DFT results

Q: What does r²SCAN give for the jump of one matrix zirconium atom into an adjacent vacant zirconium site in hexagonal Al3Zr4 (P6/mmm, No. 191) (migration path within the Zr 2e sublattice, length 2.58 Å, fractional vector [0, 0, 0.48]) (remark: not checked against measurements; not relaxed in its magnetic state)?
A: The forward hop barrier is 0.19 eV.

Task: estimate the PBEsol result for the jump of one matrix tungsten atom into an adjacent vacant tungsten site in tetragonal pentatungsten trisilicide (W5Si3) (I4/mcm, No. 140) (start site W 16k, end site W 4b, hop length 3.02 Å, fractional (Δx, Δy, Δz) = (0.08, 0.28, -0.25)) (remark: not checked against measurements).
Answer: forward hop barrier 3.87 eV and energy barrier for the reverse jump 3.07 eV